bare Si(111), with adatoms and rest atoms (2×2), Si atom (bonded to 3 C and N) of intact adsorbed SiMe3(NMe2), coverage 0.65 per nm² by PBEsol ΔSCF on r²SCAN+rVV10 geometries (remark: its lab check passed, but had no case like this; the real surface's full reconstruction is left out) => Si 2p3/2 core-level binding energy (CLBE, from the surface's pre-adsorption vacuum level, aligned to one measured peak) 106.76 eV, Si 2p3/2 BE shift from the substrate signal 2.53 eV